Computed values

Within DFT-HSE06, a Mo atom occupying a Sn lattice site (Mo_{Sn}) in rutile SnO2 (charge 0, spin 1, about C2h symmetry, nucleus: Sn with 6 O at 2.06 to 2.09 Å, 3.72 Å from the atom with the most spin, mean of 4 alike) (remark: the isotropic part lacks core polarization) is found to have a principal ¹¹⁹Sn hyperfine value (smallest in size) of -98.4 MHz, a principal ¹¹⁹Sn hyperfine value (middle in size) of -98.5 MHz and a principal ¹¹⁹Sn hyperfine value (largest in size) of -109 MHz.